First-principles data

hafnium ruthenium carbide HfRu₃C (Pm3̄m), (110) in-plane biaxial strain of -0.8% by BLYP => density of electronic states g(E) within roughly 0.2 eV on either side of the Fermi level 0.298 states/eV per atom